DFT results

[v2-sregTM] tetragonal Cu1 Pt4(110) surface (#87), film thickness 8.6 Å: calculated bandgap energy = 0.00 eV
[HSE06] orthorhombic Br7 Cs1 Lu2 (#65): calculated bandgap energy = 4.34 eV
[HSE06] Cs2CuMnI2Cl4 (Fmmm): calculated bandgap energy = 1.35 eV
[PBEsol] V3Cu (Cmmm), (010) surface, 5.8 Å film: calculated bandgap energy = 0.00 eV
[MS-PBEl] monoclinic Cl4 Mo1 O1 Tl1 (#5), 2D sheet, 1-layer slab: calculated bandgap energy = 1.03 eV
[PBEsol] orthorhombic Mg5 Pd2 Sr1 (#71): calculated bandgap energy = 0.00 eV
[HSE06] B2PSb (R3m), (11-20) surface, 8.6 Å film: calculated bandgap energy = 0.78 eV
[r2SCAN] monoclinic Ag8 Cu1(100) surface (#12), film thickness 8.7 Å: calculated bandgap energy = 0.00 eV
[HISS+SOC] orthorhombic Ca2 Ge1 S4(001) surface (#70), film thickness 11.3 Å: calculated bandgap energy = 3.79 eV
[LDA] trigonal Al2 Mo1 N2 Zr3(11-20) surface (#156), film thickness 7.9 Å: calculated bandgap energy = 0.00 eV
[HSE06] trigonal Ag2 Pd1 Y3 (#164): calculated bandgap energy = 0.00 eV
[HSE06] Mo8AlCdGe2C4 (Imm2): calculated bandgap energy = 0.00 eV